hexagonal molybdenum phosphide, +1.6% uniaxial strain parallel to [0001]; r²SCAN; electronic DOS in a window of about ±0.2 eV centered on the Fermi energy: 0.367 states/eV per atom; mean Fermi speed: 6.474 10⁵ m/s; strain energy E_s: 4.650 meV per atom; tension-positive uniaxial stress: 6.405 GPa
ordered Hf0.5Zr0.25Ti0.25N (C2/m); PBEsol; electronic DOS in a window of about ±0.2 eV centered on the Fermi energy: 0.356 states/eV per atom
PtCoSi4 (P4/mmm); PBEsol; electronic DOS in a window of about ±0.2 eV centered on the Fermi energy: 0.219 states/eV per atom
LuY (Pm-3m); LDA (VWN); electronic DOS in a window of about ±0.2 eV centered on the Fermi energy: 2.164 states/eV per atom; mean Fermi speed: 2.633 10⁵ m/s
Ni2In3 (P-3m1), at 8 GPa; r²SCAN; electronic DOS in a window of about ±0.2 eV centered on the Fermi energy: 0.290 states/eV per atom
ordered Hf0.5Zr0.5N (R-3m); PBEsol; electronic DOS in a window of about ±0.2 eV centered on the Fermi energy: 0.309 states/eV per atom; mean Fermi speed: 8.683 10⁵ m/s
barium disilicide (R-3m); r2SCAN+D4; electronic DOS in a window of about ±0.2 eV centered on the Fermi energy: 0.295 states/eV per atom
PbHgSeTe (R3m), at 1.5 GPa; r²SCAN; electronic DOS in a window of about ±0.2 eV centered on the Fermi energy: 0.232 states/eV per atom; mean Fermi speed: 5.114 10⁵ m/s